transition-state theory on r2SCAN+rVV10 run on silicon (100)-(2×1) with a single hydrogen on each dimer atom, etch step Cl2(g) → Cl (held as an anion, near the surface but with no covalent bond to it) + Cl (on a further Si and a further Si), with the surface's Si-Si parted (the first reaction of Cl2 near the Si-Si back bond of (*Si)2SiCl2; once the site has reacted with 1 HCl), 1.18 nm² surface cell (remark: this method missed its lab check on barriers; a lower path may exist; another bond may react more easily) finished: log10 of the rate of crossing the barrier in s⁻¹ (from the gas at 1 Torr, per free site, 25 °C) = -0.6, log10 of the rate of crossing the barrier in s⁻¹ (from the gas at 1 Torr, per free site, 250 °C) = 0.6, log10 of the rate of crossing the barrier in s⁻¹ (from the gas at 1 Torr, per free site, 600 °C) = 1.4, log10 of the rate constant of crossing the barrier in s⁻¹ (from the adsorbed state, 25 °C) = 5.0, log10 of the rate constant of crossing the barrier in s⁻¹ (from the adsorbed state, 250 °C) = 7.8, log10 of the rate constant of crossing the barrier in s⁻¹ (from the adsorbed state, 600 °C) = 9.3